the gas-phase addition WOF4 + SiCl(CH3)3 → W(Si(CH3)3(O))ClF4 | ωB97M-V//ωB97X-D3(BJ) | Eckart tunneling factor at the highest transition state (100 °C): 1 | Eckart tunneling factor at the highest transition state (200 °C): 1 | Eckart tunneling factor at the highest transition state (300 °C): 1 | Eckart tunneling factor at the highest transition state (400 °C): 1
lanthanum at the Σ3 (111)[1-10] symmetric tilt grain boundary in fcc copper, one solute per 0.66 nm² of boundary area | PBEsol (remark: the same calculation in r2SCAN missed its lab check) | segregation energy from a substitutional site in bulk Cu (negative if bound) (most stable site): 0.13 eV
gas-phase reaction Si(OCH3)(OH)3 + H2O → Si(OH)4 + CH3OH | transition-state theory with Eckart tunneling on ωB97M-V//ωB97X-D3(BJ) (remark: this method missed its lab check on rates) | log10 of the rate constant in cm³ molecule⁻¹ s⁻¹ (100 °C, high-pressure limit): -25.5 | log10 of the rate constant in cm³ molecule⁻¹ s⁻¹ (200 °C, high-pressure limit): -23.3 | log10 of the rate constant in cm³ molecule⁻¹ s⁻¹ (300 °C, high-pressure limit): -21.8 | log10 of the rate constant in cm³ molecule⁻¹ s⁻¹ (400 °C, high-pressure limit): -20.7
loss of one Cl atom from adsorbed AlClI to the surface, forming AlI* and Cl*, on Al-terminated NiAl(100) | RPBE//rev-vdW-DF2 | activation barrier from the adsorbed reactant: 0.20 eV
OH-terminated α-cristobalite SiO2(101) with 4.9 OH nm⁻² as single silanols, reaction Mg-O-H* + Zr(NMe2)4 → Mg-O-Zr(NMe2)3* + HNMe2 (next cycle's ligand exchange; following O-H* + MgCp2 → O-Mg(C5H5)* + CpH and then O-Mg(C5H5)* + H2O → O-Mg(OH)* + CpH; the grafted Mg is bonded to two O and one OH of the surface), A_cell = 1.63 nm² | HSE06-D3(BJ)//r²SCAN+rVV10 (remark: not checked against measurements; the starting surface has a lower form) | reaction energy (from the separated reactants to the separated products): -1.60 eV | reaction energy (from the separated reactants to the adsorbed products, before desorption): -2.82 eV | desorption energy of the gaseous product: 1.22 eV
B1 MgO, H interstitial adjacent to a substitutional Ga impurity at the Mg site, charge -1, spin 1/2, about C3v symmetry, nucleus: O with 6 Mg at 2.03 to 2.19 Å and 1 H at 2.09 Å, 3.7 Å from the atom with the most spin | HSE06 (remark: this charge is never the stable one) | isotropic ¹⁷O hyperfine coupling a: -22.3 MHz | axial ¹⁷O hyperfine coupling b (A∥ = a + 2b): -3.86 MHz | quadrupole coupling eQVzz/h of ¹⁷O: 1.02 MHz | field-gradient asymmetry η: 0.00 | net spin on the atom (in its Voronoi cell): 0.023 electrons | net s spin on the atom (in its PAW sphere): 0.003 electrons
monoclinic Ga2O3, Fe interstitial, RTA at 300 K, q = +3, S = 5/2, n_def = 1×10²⁰ cm⁻³, without phonon–carrier scattering | HSE06 (partly with r²SCAN force constants) + T-matrix and Boltzmann transport (remark: the same calculation in r2SCAN missed its lab check on dopants that give free carriers; the defect's scattering is probably a little low; leaves out scattering by the defect's spin or reorientation; rough, as a distortion around the defect is nearly unstable) | phonon frequency (below which 50% of the heat is carried): 1.7 THz | phonon mean free path (below which 50% of the heat is carried): 66 nm
In-N bond breaking by HF(aq) plus H3O⁺(aq) in InN modeled as an In(OH)2(H2O)-NHIn(OH)2(H2O) cluster, 3 extra explicit H2O, [preassociated etchant] = 1 M, via initial coordination of the entering group to the metal | r²SCAN-D4/SMD//B3LYP-D4 (remark: this method missed its lab check; the metal has fewer neighbors than in many solids, so may react far more easily than its film; the metal may hold too few waters; ωB97M-V's barriers on metals are below measured ones; forms with a further bridge, which can be much lower, were left out) | Gibbs energy barrier at 25 °C (largest rise from the reactants or any minimum reached first): 73.2 kJ/mol | log10 of the Eyring rate per bond in s⁻¹ (25 °C, 1 mol/L of preassociated etchant): 0.0
clean GaP(110) surface, etch step (*P)2(*PBr)GaBr → the surface without it + GaBr(g) (GaBr leaving; once the site has reacted with 1 Br2), 1.25 nm² slab cell | r²SCAN+rVV10 (remark: not checked against measurements; a spin crossing wasn't calculated; a structure isn't fully relaxed; it's only for a move to another site; its electronic state is in doubt; the saddle may be that of another motion) | activation barrier: 2.98 eV | reverse barrier (from the adsorbed products): 1.15 eV
RhAl [Pm-3m], K diffusion by exchange with a vacancy, replacing aluminum, with an aluminum-site vacancy as its partner | r²SCAN (remark: not checked against measurements; an upper bound; activation energies built on it missed their lab check) | migration barrier (in all three dimensions): 2.02 eV | top of the highest hop in which the guest moves (above the lowest guest-vacancy pair): 0.55 eV
amorphous InGaZnO4 generated with a cooling rate of 3 K/ps, Zn atom (neighbours O at 1.93, 2.02, 2.04 and 2.25 Å; H at 1.82 Å; nearest metal In at 2.80 Å; 1.82 Å from the defect) at an O vacancy with one H 2.2 Å away (charge -1; as H on metal; the missing O was bonded to 1 In, 1 Ga and 2 Zn; the metals nearest to the vacant site are Ga at 1.7 Å, Zn at 1.8 Å, Zn at 2.3 Å, In at 2.4 Å and Zn at 2.9 Å) | LAK ΔSCF on r²SCAN geometries (remark: not checked against measurements; a learned potential made the glass; metals trap two of the electrons, and in HSE06 such forms are almost never as stable as charge +1; without the cell's charged background, about 0.2 eV higher per unit of positive charge) | core-level Zn 2p binding-energy shift (relative to its element's mean in the defect-free film): -0.08 eV
O-covered Ir(111) at a coverage of 15.7 O atoms/nm², starting from the clean surface, 0.76 nm² slab cell | r²SCAN+rVV10 (remark: a rebuilt layer, which a real surface needn't reach; this method missed its lab check on level shifts) | work function: 6.74 eV | change in work function from the unmodified surface: 1.09 eV
VSi2 [P6222], He migration by the interstitial mechanism, in the slowest direction, within the (001) plane | r²SCAN+rVV10 + harmonic transition-state theory on rescaled r²SCAN geometries and vibrations (remark: not checked against measurements; rough, as the barrier is comparable to kT; most of the impurity would be trapped at vacancies, so a measured diffusivity would be lower; reaching this path from the most stable site may cost more) | log10 of the diffusivity in m²/s (100 °C): -11.7 | log10 of the diffusivity in m²/s (400 °C): -9.6 | log10 of the diffusivity in m²/s (800 °C): -8.7 | activation energy of diffusion (Arrhenius slope at 400 °C): 0.33 eV | log10 of the diffusion prefactor D0 in m²/s (400 °C): -7.1
zinc-blende ZnS [F-43m], vacancy of S next to interstitial H, charge +1, atom: Zn with 3 S at 2.25 Å, 2.9 Å from the defect | PBEsol ΔSCF on r²SCAN geometries (remark: such values missed their lab check, which had only other elements) | core-level Zn 2p binding-energy shift (relative to the perfect crystal): 0.96 eV
amorphous In-Ga-Zn-O (In:Ga:Zn = 1:4:1), O atom (neighbours Ga at 1.88 Å (which has 4 O), Zn at 1.95 Å (3 O), In at 2.16 Å (5 O); 2.08 Å from the defect) at an O vacancy holding one H (charge -1; as H on metal; the missing O was bonded to 1 In, 1 Ga and 1 Zn; nearest metals Ga at 1.7 Å, In at 2.0 Å, Zn at 2.2 Å, Ga at 3.2 Å and Ga at 3.7 Å) | r²SCAN ΔSCF (remark: not checked against measurements; a learned potential made the glass; metals trap two of the electrons, and in HSE06 such forms are almost never as stable as charge +1; without the cell's charged background, about 0.2 eV higher per unit of positive charge) | core-level O 1s binding-energy shift (relative to its element's mean in the defect-free film): -0.72 eV
gaseous Cr(OAc)3, name: tris(acetato)chromium | ωB97M-V//ωB97X-D3(BJ) | Cr 3d share of the orbital emptied by vertical ionization: 77 % | O 2p share of the orbital emptied by vertical ionization: 18 % | share of the orbital emptied by vertical ionization that lies outside the free atoms' occupied shells: 4 % | root-mean-square radius of the orbital emptied by vertical ionization: 1.1 Å
SiCl4* → SiCl3* + Cl* on N-precovered, Si-terminated Mo3Si(110) (11.8 N/nm²), slab cell with a surface area of 1.35 nm² | harmonic transition-state theory on rev-vdW-DF2 (remark: this method missed its lab check on clean surfaces' barriers; the surface itself rearranges; the layer rearranges into a higher form than its reference, and a lower one may exist; the layer rearranges into a lower form than its reference; the layer has a lower arrangement that the search missed; counts from the reactant's rearranged layer; may include a further rebuilding of the surface) | log10 of the backward rate constant in s⁻¹ (300 °C, per site at unit coverages): -6.9
transition state in the aqueous cleavage of the Ge-H bond of GeH(SiH3)2-H (a cluster model of SiGe) by water (helped by H3PO4), 3 further explicit waters, etchant at 1 mol/L, direct path with no adduct; at this point: Ge-O forms, Ge-H breaks and H transfer | B3LYP-D4/C-PCM | Ge-H distance (bond to the leaving group): 1.844 Å | magnitude of the imaginary frequency: 649 cm-1 | Ge-O distance (forming bond): 2.305 Å | angle between the forming bond and the bond to the leaving group: 173 degrees
(001) surface of monoclinic HfO2, hydroxylated with 7.6 bridging OH per nm², reaction O-H* + O-Sn(NMe2)3* → (O)2Sn(NMe2)2* + HNMe2 (later ligand exchange; following O-H* + Sn(NMe2)4 → O-Sn(NMe2)3* + HNMe2; the grafted Sn is bonded to two O and one OH of the surface), A_cell = 1.06 nm² | r²SCAN+rVV10 (remark: not checked against measurements) | reaction energy (to the separated products): 0.53 eV | reaction energy (to the adsorbed products, before desorption): -0.70 eV | desorption energy of the gaseous product: 1.23 eV
gaseous GaH3(C2H4), name: (ethylene)trihydridogallium | binary-encounter-Bethe (BEB) theory on G0W0 levels//ωB97X-D3(BJ) (remark: not checked against measurements) | total electron-impact ionization cross section at 12 eV: 0.430 Å² | total electron-impact ionization cross section at 15 eV: 1.60 Å² | total electron-impact ionization cross section at 20 eV: 3.84 Å² | total electron-impact ionization cross section at 30 eV: 7.02 Å² | total electron-impact ionization cross section at 50 eV: 9.50 Å² | total electron-impact ionization cross section at 70 eV: 9.95 Å²
gaseous Mg(OAc)2, name: bis(acetato)magnesium | binary-encounter-Bethe (BEB) theory on G0W0 levels//ωB97X-D3(BJ) (remark: not checked against measurements) | total electron-impact ionization cross section at 100 eV: 17.3 Å² | total electron-impact ionization cross section at 200 eV: 14.4 Å² | total electron-impact ionization cross section at 500 eV: 8.80 Å² | total electron-impact ionization cross section at 1000 eV: 5.42 Å²
interstitial H near the interface of nitrided SiO2 on Si(110), 9.4 Å into Si, measured from interface 1, 2 Si bonds (q = +1), 1 Si bonds (q = -1) | HSE06 (remark: one site in one model; this method missed its lab check) | isotropic Si-29 hyperfine coupling of the atom with the most spin (charge state 0): -128.3 MHz
VN [P-6m2], Be interstitial | PBEsol on r²SCAN geometries (remark: not checked against measurements; a structure wasn't relaxed in its final electronic state) | solution energy (against bulk Be): 1.96 eV
NbSi2 [P6222], Au diffusion by exchange with a vacancy, at a Nb lattice site with a paired Nb vacancy, rich limits bounded by the pure elements or by spontaneously forming vacancies, no competing compounds included | PBEsol on r²SCAN geometries (remark: the same calculation in r2SCAN missed its lab check; an upper bound; diffusion in real samples may be far faster) | activation energy of diffusion with equilibrium vacancies (Nb-rich): 8.66 eV | activation energy of diffusion with equilibrium vacancies (Si-rich): 6.68 eV